Computed values

Within r2SCAN, a Zn atom (bonded to 4 O; to 5 O without the defect; 3.45 Å from the defect) at interstitial H (charge +1; as a hydroxyl; nearest metals Ga at 2.4 Å, Ga at 2.5 Å, Zn at 2.7 Å, Ga at 3.0 Å and Ga at 3.1 Å) in amorphous InGaZnO4 (remark: such values missed their lab check; a learned potential made the glass) is found to have a ⁶⁷Zn C_Q of 22.6 MHz and an electric field gradient asymmetry parameter of 0.33.